With HSE06-D3(BJ)//r2SCAN+rVV10, we obtain for the etch step (*Ge)3Ge(OH) + H2O(g) → (*Ge)2Ge(OH)2 + *GeH (H2O breaking the Ge-Ge back bond) on Ge(111) with a monolayer of H (one on each outermost Ge atom) (1.25 nm² slab model) (remark: its k-points omit Γ, so the gap may be too wide) a calculated band gap of the thin slab before the reaction step, including surface states of 1.82 eV, an E_HOMO − E_vac of the slab before reaction of -4.94 eV, an E_LUMO − E_vac of the slab before reaction of -3.12 eV, a calculated thin-slab band gap including surface states at the transition state of 1.76 eV and a calculated HOMO–LUMO gap of the thin slab with the reaction products adsorbed, including surface states of 1.88 eV.
With HSE06-D3(BJ)//r2SCAN+rVV10, we obtain for the reaction O-AlMe(OiPr)* + OH → O-AlMe(OCMe2)* + H2O (hydrogen abstraction by a radical; following O-H* + AlMe2(OiPr) → O-AlMe(OiPr)* + CH4; the grafted Al is bonded to one O and one OH of the surface) on OH-terminated α-cristobalite SiO₂(101) with 4.9 OH nm⁻² as single silanols (lateral cell size 1.63 nm²) a calculated thin-slab band gap including surface states before the reaction of 6.22 eV, an E_HOMO − E_vac of the slab before the reaction step of -7.50 eV, a vacuum-referenced LUMO level of the slab prior to the reaction of -1.28 eV, a calculated electronic gap of the thin slab model with its surface states following the reaction and release of any volatile product of 3.20 eV, a top of the slab's occupied states referenced to vacuum after the step once any gaseous product has left of -4.60 eV and a lowest unoccupied energy level of the product slab with respect to vacuum, without any gaseous by-product of -1.40 eV.